Computed values

With PBE, we obtain for ZrSi2N4 (space group No. 6) (-2.4% uniaxial strain along [010]) a calculated band-gap energy of 1.90 eV.